Computed values

[optB88-vdW//rev-vdW-DF2] step HCOOH* + Cl* → HCOO* + HCl* on Mo(110) with a preadsorbed Cl coverage of 8.0 nm⁻², simulation cell of 1.12 nm² in the surface plane (remark: the same calculation in rev-vdW-DF2 missed its lab check on clean surfaces' barriers; the barrier may be far too high, as the path may not begin at the reactant's lowest pose; the layer rearranges into a higher form than its reference, and a lower one may exist; it binds differently on the clean surface): ΔE_a,app (covered − clean), with gas-phase reference states = 2.11 eV
[optB88-vdW//rev-vdW-DF2] dissociation of adsorbed CO2 into adsorbed CO and O on O-precovered Ru(0001) (9.8 O atoms per nm²), simulation cell of 1.02 nm² in the surface plane (remark: the same calculation in rev-vdW-DF2 missed its lab check on clean surfaces' barriers; it binds differently on the clean surface): ΔE_a,app (covered − clean), with gas-phase reference states = 0.84 eV
[rev-vdW-DF2] the reaction O2* → 2 O* on Rh(111) precovered with 1.3 acac per nm², 1.57 nm² cell, acac: acetylacetonate (remark: this method missed its lab check on clean surfaces' barriers; the clean surface's value is doubtful; the clean surface's cell may differ in width): ΔE_a,app (covered − clean), with gas-phase reference states = -0.12 eV